Simulation summary

## monoclinic gallium tantalum niobium oxide Ga2TaNbO8 (P2, no. 3)
HSEsol+SOC results
remark: without LO-TO splitting
highest-frequency Γ mode without LO–TO splitting: 862 1/cm

## rhombohedral Ag2TeBr6 (R-3, no. 148), using the Ag2TeCl6 cell parameters
HSE06+D3(BJ) results
remark: without LO-TO splitting
highest-frequency Γ mode without LO–TO splitting: 197 1/cm

## cubic aluminum indium arsenide Al3InAs4 (P-43m, no. 215), under 3 GPa
BLYP results
remark: without LO-TO splitting
highest-frequency Γ mode without LO–TO splitting: 357 1/cm

## tetragonal calcium magnesium bismuth hydride CaMgBiH (P4/nmm, no. 129)
HSE results
remark: without LO-TO splitting
highest-frequency Γ mode without LO–TO splitting: 766 1/cm

## hexagonal cesium yttrium thallium selenide CsY2TlSe4 (P-6m2, no. 187), uniaxial ε_[0001] = +1%, ε_⊥ = 0
r²SCAN results
remark: without LO-TO splitting
highest-frequency Γ mode without LO–TO splitting: 228 1/cm

## monoclinic sodium triniobate (C2/c, no. 15)
GGA-PBEsol results
remark: without LO-TO splitting
highest-frequency Γ mode without LO–TO splitting: 883 1/cm

## rhombohedral gallium aluminum nitride GaAlN2 (R3m, no. 160)
GGA-PBEsol results
remark: without LO-TO splitting
highest-frequency Γ mode without LO–TO splitting: 777 1/cm

## cubic titanium ruthenium carbide TiRu3C (Pm-3m, no. 221)
HSE results
remark: without LO-TO splitting
highest-frequency Γ mode without LO–TO splitting: 586 1/cm

## rhombohedral bismuth lead tin oxide Bi2PbSnO6 (R-3, no. 148)
r²SCAN results
remark: without LO-TO splitting
highest-frequency Γ mode without LO–TO splitting: 609 1/cm

## In2Te (C2/m)
r²SCAN results
remark: doubtful; without LO-TO splitting
highest-frequency Γ mode without LO–TO splitting: 109 1/cm

## monoclinic Pb3Se2Te (C2/c, no. 15)
r²SCAN results
remark: without LO-TO splitting
highest-frequency Γ mode without LO–TO splitting: 131 1/cm

## tetragonal tungsten iron silicide WFe3Si2 (P4/mmm, no. 123), uniaxial ε_[100] = +1.5%, ε_⊥ = 0
HSE results
remark: without LO-TO splitting
highest-frequency Γ mode without LO–TO splitting: 467 1/cm

## triclinic CdZnSi2SbP3 (P1, no. 1), under 6 GPa
GGA-PBEsol results
remark: without LO-TO splitting
highest-frequency Γ mode without LO–TO splitting: 515 1/cm

## rhombohedral titanium tin nitride Ti2SnN (R-3m, no. 166)
PET-MAD-S 1.6 (machine-learned potential) results
remark: without LO-TO splitting
highest-frequency Γ mode without LO–TO splitting: 520 1/cm

## tetragonal yttrium niobate (I41/amd, no. 141)
PET-MAD-S 1.6+D3(BJ) (machine-learned potential) results
remark: without LO-TO splitting
highest-frequency Γ mode without LO–TO splitting: 898 1/cm
measured: YNbO4 (M fergusonite (monoclinic), C2/c): highest zone-centre phonon = 815 cm⁻¹ (powder, Raman-active modes only, Raman spectroscopy)

## cubic lithium copper titanium telluride LiCu3TiTe4 (P-43m, no. 215), +4.5% biaxial strain parallel to (111)
HSE results
remark: without LO-TO splitting
highest-frequency Γ mode without LO–TO splitting: 294 1/cm

## orthorhombic RbAuH2I4 (I222, no. 23)
MACE-MPA-0 (machine-learned potential) results
remark: without LO-TO splitting
highest-frequency Γ mode without LO–TO splitting: 877 1/cm

## orthorhombic potassium zinc sulfide K2ZnS2 (Ibam, no. 72)
r²SCAN results
remark: without LO-TO splitting
highest-frequency Γ mode without LO–TO splitting: 305 1/cm

## rhombohedral silver zirconium chloride Ag2ZrCl6 (R-3, no. 148), -1% biaxial strain parallel to (0001)
HSE06+D3(BJ) results
remark: without LO-TO splitting
highest-frequency Γ mode without LO–TO splitting: 336 1/cm

## HRhS2 (Pmn21), +2% biaxial strain in the (010) plane
r²SCAN+D3(BJ) results
remark: without LO-TO splitting
highest-frequency Γ mode without LO–TO splitting: 2611 1/cm

## B11 TiAu (P4/nmm), +0.8% uniaxial strain along [001]
r²SCAN results
remark: without LO-TO splitting
highest-frequency Γ mode without LO–TO splitting: 286 1/cm

## monoclinic Sb6S3Se2Te4 (Cm, no. 8), under 4.5 GPa
PET-OMat-S+D3(BJ) (machine-learned potential) results
remark: without LO-TO splitting
highest-frequency Γ mode without LO–TO splitting: 260 1/cm

## trigonal strontium molybdenum fluoride SrMoF6 (P312, no. 149), +1.6% biaxial strain in (11-20), no Poisson relaxation
PET-OMat-S (machine-learned potential) results
remark: without LO-TO splitting
highest-frequency Γ mode without LO–TO splitting: 570 1/cm

## GeSn5C2 (Pmm2)
r²SCAN results
remark: without LO-TO splitting
highest-frequency Γ mode without LO–TO splitting: 648 1/cm

## CsRb2I3 (P-3m1)
PET-MAD-S 1.6 (machine-learned potential) results
remark: without LO-TO splitting
highest-frequency Γ mode without LO–TO splitting: 88 1/cm

## tetragonal PtNi2Al3 intermetallic (P4/mmm, no. 123)
GGA-PBEsol results
remark: without LO-TO splitting
highest-frequency Γ mode without LO–TO splitting: 359 1/cm

## tetragonal zinc hafnium antimonide ZnHfSb (P4/nmm, no. 129)
r²SCAN results
remark: without LO-TO splitting
highest-frequency Γ mode without LO–TO splitting: 190 1/cm

## Sn7Sb (I-42m)
r²SCAN results
remark: without LO-TO splitting
highest-frequency Γ mode without LO–TO splitting: 131 1/cm

## Ba2SrTi3O9 (P3m1)
rigid-ion Morse (force field) results
remark: doubtful; without LO-TO splitting
highest-frequency Γ mode without LO–TO splitting: 760 1/cm

## trigonal B4P3Sb (P3m1, no. 156), [1-100] axis strained uniaxially by +1%
GGA-PBEsol results
remark: without LO-TO splitting
highest-frequency Γ mode without LO–TO splitting: 787 1/cm

## rhombohedral zirconium ditelluride (R-3m, no. 166)
optB88-vdW results
remark: without LO-TO splitting
highest-frequency Γ mode without LO–TO splitting: 203 1/cm

## LuInSe2 (R3m), +1% biaxial strain in the (0001) plane, other dimensions held
HSE results
remark: without LO-TO splitting
highest-frequency Γ mode without LO–TO splitting: 163 1/cm